First-principles data

amorphous ternary oxide containing indium and gallium in a mole ratio of 1 to 1, O atom (bonded to 2 In and 1 Ga at 1.84 to 2.16 Å), melt-quench model no. 1, without defects by HSE06 on r2SCAN geometries (remark: such values missed their lab check; a learned potential made the glass) => ¹⁷O C_Q 4.05 MHz
amorphous InGaZnO4 cooled from the melt at 270 K/ps, O atom (bonded to 1 Ga and 3 Zn at 1.84 to 2.17 Å), melt-quench model no. 7, without defects by LAK on r2SCAN geometries (remark: such values missed their lab check; a learned potential made the glass) => ¹⁷O C_Q -3.36 MHz
glassy Ga2O3, O atom (bonded to 4 Ga; 2.74 Å from the defect) at an O vacancy holding two H (charge +2; as one H on metal and a hydroxyl; the missing O was bonded to 3 Ga; nearest metals Ga at 1.8 Å, Ga at 1.9 Å, Ga at 2.2 Å, Ga at 2.8 Å and Ga at 2.9 Å) by HSE06 on r2SCAN geometries (remark: such values missed their lab check; a learned potential made the glass) => ¹⁷O C_Q 3.72 MHz
amorphous mixed oxide of indium, gallium and zinc in the atomic proportions 1:1:2, O atom (bonded to 2 Ga and 1 Zn at 1.83 to 1.93 Å), melt-quench model no. 5, without defects by HSE06 on r2SCAN geometries (remark: such values missed their lab check; a learned potential made the glass) => ¹⁷O C_Q 4.91 MHz
amorphous mixed oxide of indium, gallium and zinc in the atomic proportions 1:4:1, O atom (bonded to 1 In and 2 Ga; 3.21 Å from the defect) at an O vacancy (charge 0; the missing O was bonded to 1 In and 2 Ga; nearest metals Ga at 1.3 Å, Ga at 1.7 Å, In at 2.5 Å, Ga at 3.1 Å and Ga at 3.4 Å) by LAK on r2SCAN geometries (remark: such values missed their lab check; a learned potential made the glass) => ¹⁷O C_Q 4.84 MHz
amorphous mixed oxide of indium, gallium and zinc in the atomic proportions 2:1:1, O atom (bonded to 2 In and 1 Ga; 3.09 Å from the defect) at an O vacancy (charge +2; the missing O was bonded to 2 In and 2 Ga; nearest metals In at 2.2 Å, In at 2.5 Å, Ga at 2.5 Å, Ga at 2.6 Å and In at 3.0 Å) by r²SCAN (remark: such values missed their lab check; a learned potential made the glass; includes a lasting rearrangement of the glass) => ¹⁷O C_Q 5.62 MHz, quadrupole asymmetry parameter η 0.09
amorphous In-Zn oxide (In:Zn = 5:1), O atom (bonded to 3 In; 2.91 Å from the defect) at an O vacancy (charge +2; the missing O was bonded to 4 In; nearest metals In at 2.3 Å, In at 2.5 Å, In at 2.6 Å, In at 2.7 Å and Zn at 3.2 Å) by r²SCAN (remark: such values missed their lab check; a learned potential made the glass) => ¹⁷O C_Q 4.53 MHz, quadrupole asymmetry parameter η 0.60
amorphous In-Ga oxide (In:Ga = 2:1), O atom (bonded to 3 In and 1 Ga at 2.04 to 2.26 Å), defect-free, quenched sample 2 by LAK on r2SCAN geometries (remark: such values missed their lab check; a learned potential made the glass) => ¹⁷O C_Q -1.54 MHz
amorphous In-Ga-Zn oxide (In:Ga:Zn = 1:3:6), O atom (bonded to 1 In, 1 Ga and 1 Zn; 3.23 Å from the defect) at an O vacancy (charge 0; the missing O was bonded to 1 In, 2 Ga and 1 Zn; nearest metals Ga at 1.6 Å, Ga at 1.7 Å, Zn at 1.8 Å, In at 2.8 Å and Ga at 3.2 Å) by LAK on r2SCAN geometries (remark: such values missed their lab check; a learned potential made the glass) => ¹⁷O C_Q 5.47 MHz
amorphous mixed oxide of indium, gallium and zinc in the atomic proportions 2:2:1, O atom (bonded to 2 In and 1 Ga; 3.63 Å from the defect) at interstitial H (charge +1; as a hydroxyl; nearest metals Ga at 2.3 Å, Zn at 2.5 Å, Zn at 2.9 Å, In at 3.0 Å and In at 3.1 Å) by LAK on r2SCAN geometries (remark: such values missed their lab check; a learned potential made the glass) => ¹⁷O C_Q 4.81 MHz
amorphous In-Ga-Zn oxide (In:Ga:Zn = 3:1:2), O atom (neighbours Zn at 2.04 Å (which has 4 O), In at 2.07 Å (6 O), In at 2.24 Å (5 O), In at 2.29 Å (5 O); 2.71 Å from the defect) at an O vacancy (charge 0; the missing O was bonded to 3 In; nearest metals In at 1.3 Å, In at 1.9 Å, In at 2.6 Å, In at 3.6 Å and Zn at 3.8 Å) by LAK on r2SCAN geometries (remark: such values missed their lab check; a learned potential made the glass) => ¹⁷O C_Q -2.44 MHz, quadrupole asymmetry parameter η 0.60
amorphous ternary oxide containing indium and gallium in a mole ratio of 3 to 1, O atom (bonded to 2 In and 1 Ga; 3.82 Å from the defect) at interstitial H (charge -1; as a hydroxyl; nearest metals In at 2.5 Å, In at 2.7 Å, In at 2.7 Å, In at 2.7 Å and In at 2.8 Å) by LAK on r2SCAN geometries (remark: such values missed their lab check; a learned potential made the glass; it may ionize in a larger cell; metals trap two of the electrons, and in HSE06 such forms are almost never as stable as charge +1) => ¹⁷O C_Q 4.97 MHz